| formula | symmetry | case | measured | theory | remark | result |
|---|---|---|---|---|---|---|
| orthorhombic Ti₃NbRu₃Co | #38 | - | - | BEEF-vdW | - | magnetization M 0.19 μB/atom |
| Pd10Au2SeS | I4/mmm | - | - | DFT-PBEsol | - | cell volume per atom 15.5 Å^3/atom |
| tetragonal La₂MnPd₃P₄ | #115 | - | - | DFT (LDA) | not the ground state; doubtful: it includes the strain energy of another functional's geometry | ΔHf -0.98 eV per atom |
| TaFeAs | P-62m | - | - | DFT-HSE06 | doubtful: it relaxed to a cell whose proportions differ from the given one's by over 8% | calculated band gap 0.00 eV |
| Cr2NbWN4 | P3m1 | - | - | PET-OMat-S (machine-learned potential) | without LO-TO splitting | highest optical phonon frequency at Γ 745 cm⁻¹ |
| rhombohedral Rh₃Tl₄ | #166 | - | - | DFT-HSE06 | - | density of electronic states g(E) within roughly 0.2 eV on either side of the Fermi level 0.573 states/eV per atom |
| tetragonal Fe₂Ni₁₂GaSn | #139 | - | - | DFT-PBEsol | - | density of electronic states g(E) within roughly 0.4 eV on either side of the Fermi level 0.793 states/eV per atom; spin polarization around the Fermi energy -34.68 %; maximum local spin moment 2.857 μB |
| half-Heusler MgPtSn | - | - | - | DFT-HSE06 | - | min. optical phonon freq. at Γ (imag. as negative) 143.3 cm⁻¹ |
| SiSb4S7 | P-3m1 | - | - | DFT-r2SCAN | - | electron effective mass 0.24 m_e |
| CsCl-type PuSe | - | - | - | DFT (LDA) | - | elastic-constant Debye temperature TD 232.7 K |
| orthorhombic Cs₂ZnSi | #63 | -1% equibiaxial strain in (001) | - | DFT-HSE06 | - | cell volume per atom 38.4 Å^3/atom |
| orthorhombic VMnCoPt | #47 | - | - | DFT-r2SCAN | doubtful | density of electronic states g(E) within roughly 0.2 eV on either side of the Fermi level 0.552 states/eV per atom; average vF 3.598 10⁵ m/s; spin polarization around the Fermi energy -79.68 %; polycrystalline shear modulus in the Voigt-Reuss-Hill approximation 93.93 GPa; aggregate Young's modulus Y (VRH) 236.2 GPa; maximum local spin moment 3.513 μB |
| CoNi | Pmma | at 20 GPa | Co0.5Ni0.5 (alloy, fcc, Fm-3m) at ambient pressure: saturation moment per atom = 1.173 μB (298 K) | HSE12 | - | magnetization M 1.30 μB/atom |
| rhombohedral ErOF | - | - | - | r2SCAN+D3(BJ) | - | maximum local spin moment 2.924 μB |
| Zr3Se2Te4 | P-3m1 | - | - | r2SCAN+D3(BJ) | - | cell volume per atom 29.0 Å^3/atom |
| cubic MnAgCuAl | #216 | +2% biaxial (001) strain at constant perpendicular cell length | - | MACE-MPA-0 (machine-learned potential) | - | strain energy 7.909 meV/atom; average in-plane stress (tensile positive) 4.075 GPa |